With DFT (PBEsol), we obtain for Al-site W (W_{Al}) in α-alumina (q = +3) a W-O bond length (3 nearest O atoms) of 1.85 Å, a longitudinal force constant ΦL(W–O) for the 3 O atoms nearest to W of 21.4 eV/Å², a W–O distance (4th to 6th nearest O atoms) of 1.98 Å and a W–O stretching force constant for the 4th to 6th nearest O atoms of 10.0 eV/Å².

With r2SCAN meta-GGA, we obtain for W on Ga's site in β-Ga2O3 (C2/m) (octahedral Ga site, charge +3) a W–O distance (5th to 6th nearest O atoms) of 2.02 Å and a W–O stretching force constant for the 5th to 6th nearest O atoms of 4.8 eV/Å².